IrMgAs in No. 189 by r²SCAN => Ir-site Vzz 7.01 ×10²¹ V/m², EFG asymmetry (Ir) 1
CaIr4P3 in P4/mmm by r²SCAN => Ir-site Vzz 4.67 ×10²¹ V/m², EFG asymmetry (Ir) 0.84
CoMg2Sc3 in No. 65 by r²SCAN => Curie-Weiss temperature θCW 131 K
Na3LiP2O7 in C2221, at 300 K by r²SCAN => phonon frequency below which 50% of the heat is carried for a grain size of 100 nm 77 1/cm